Calculated properties

Q: What does vdW-DF-C09 give for Rh3CuAl4 in Pmmm, No. 47?
A: The DOS near EF (about ±0.4 eV) is 0.361 states/eV per atom.

Task: estimate the PBEsol result for a neutral O vacancy (next to 1 Ta) in Ba2LaCo2TaO8 in P4/mmm (28-atom cell).
Answer: DOS near EF (about ±0.4 eV) 0.431 states/eV per atom, near-EF spin polarization -75.05 %, net spin magnetisation per cell 6.549 μB and largest atomic spin magnetic moment 2.119 μB

Task: estimate the r2SCAN+rVV10 result for ScMnRh2 in P4/mmm.
Answer: DOS near EF (about ±0.4 eV) 0.451 states/eV per atom, near-EF spin polarization 31.41 % and largest atomic spin magnetic moment 4.006 μB

Task: estimate the PBEsol result for a neutral Ti-on-Ir antisite in TiIrSi in P31m, No. 157 (27-site supercell) (remark: doubtful: the average over energy may be far from the value at the Fermi level itself, and can even change the other way).
Answer: DOS near EF (about ±0.4 eV) 0.630 states/eV per atom

Task: estimate the PBEsol result for a neutral Ag vacancy in Sc2AgAl2 in P4/mbm (30-atom cell).
Answer: DOS near EF (about ±0.4 eV) 0.736 states/eV per atom

Task: estimate the r2SCAN result for a neutral C interstitial in Au8CuSn2 in Immm (33-atom cell).
Answer: DOS near EF (about ±0.4 eV) 0.292 states/eV per atom

Q: What does r2SCAN give for Ti2V2AlN3 in P63/mmc?
A: The DOS near EF (about ±0.4 eV) is 0.531 states/eV per atom.

Q: What does HSE06 give for a neutral Y vacancy in YRuZn4 in F-43m (24-atom cell)?
A: The DOS near EF (about ±0.4 eV) is 0.583 states/eV per atom.

Task: estimate the HSE06 result for Ta2Pd9Te in P4/mmm, No. 123.
Answer: DOS near EF (about ±0.4 eV) 0.273 states/eV per atom

Task: estimate the LDA result for Co7Cu3 in P3m1, No. 156.
Answer: DOS near EF (about ±0.4 eV) 0.903 states/eV per atom, near-EF spin polarization -37.77 % and largest atomic spin magnetic moment 1.563 μB

Task: estimate the LDA result for ZrSb in Cmcm, No. 63.
Answer: DOS near EF (about ±0.4 eV) 0.659 states/eV per atom

Q: What does HSE06 give for Ca-site Sr (next to 6 Au and 2 Pd) in Ca6PdAu5 in C2/m, No. 12 (substituted fraction x = 1/18)?
A: The DOS near EF (about ±0.4 eV) is 0.497 states/eV per atom.

Task: estimate the PBEsol result for Co-site Fe (site 1 of 5) in RhCo4 in P-6m2, No. 187 (12.5% Fe doping).
Answer: DOS near EF (about ±0.4 eV) 1.240 states/eV per atom, near-EF spin polarization -25.01 %, net spin magnetisation per cell 14.98 μB and largest atomic spin magnetic moment 2.456 μB

Task: estimate the PBEsol result for Ta-site Ag in TaIrSi in Pnma, No. 62 (6.25% Ag doping).
Answer: DOS near EF (about ±0.4 eV) 0.378 states/eV per atom

Q: What does HSE06 give for a neutral missing La atom (14-fold site) in La3YGa4 in P4/mmm, No. 123 (32-site supercell)?
A: The DOS near EF (about ±0.4 eV) is 0.538 states/eV per atom.

Q: What does PBEsol give for AlIn3SbTe3 in Immm, No. 71?
A: The DOS near EF (about ±0.4 eV) is 0.344 states/eV per atom.

Q: What does BEEF-vdW give for CrPt6Cu in Fm-3m, No. 225?
A: The DOS near EF (about ±0.4 eV) is 1.163 states/eV per atom, the near-EF spin polarization is 16.45 % and the largest atomic spin magnetic moment is 2.896 μB.

Task: estimate the HSE06 result for Sn-site Ga in Zr2Sn in P4/nmm, No. 129 (substituted fraction x = 1/8).
Answer: DOS near EF (about ±0.4 eV) 0.658 states/eV per atom

Task: estimate the r2SCAN result for FePtPdNi in I-4m2, No. 119.
Answer: DOS near EF (about ±0.4 eV) 0.751 states/eV per atom, near-EF spin polarization -62.91 % and largest atomic spin magnetic moment 3.422 μB

Task: estimate the HSEsol result for Sc6P3As2Sb in C2/m, No. 12.
Answer: DOS near EF (about ±0.4 eV) 0.106 states/eV per atom

Q: What does HSE03 give for AgSn2 in I4/mmm?
A: The DOS near EF (about ±0.4 eV) is 0.362 states/eV per atom.

Task: estimate the PBEsol result for a neutral Al-on-B antisite in ScAl2B6 in P6/mmm, No. 191 (54-site supercell).
Answer: DOS near EF (about ±0.4 eV) 0.167 states/eV per atom

Task: estimate the PBEsol result for V substituting for Mo (site 3 of 4) in TaMo4Se10 in P1 (1 in 8).
Answer: DOS near EF (about ±0.4 eV) 0.361 states/eV per atom, net spin magnetisation per cell 0.000 μB and largest atomic spin magnetic moment 0.000 μB

Q: What does rVV10 give for Te-site Br in ZrTe2 in C2/m, No. 12 (substituted fraction x = 1/24)?
A: The DOS near EF (about ±0.4 eV) is 0.350 states/eV per atom.